DFT results

| Formula | Case | Theory | Remark | ΔE_sub of Th relative to the most stable Th state there [eV] | Energy of the Th_Ir–V_Ir pair relative to the most stable Th state there [eV] | Excess energy of interstitial or interstitialcy Th over the most favorable Th state there [eV] |
|---|---|---|---|---|---|---|
| Th diffusion along the coincidence interface of Ir(111) with N-terminated wurtzite AlN(000-1) | 4:3 coincidence cell, rotation angle 30°, AlN strained by 1% and 1% | RPBE | the same calculation in r2SCAN missed its lab check; an idealized interface | 0.48 | 0.00 | 1.08 |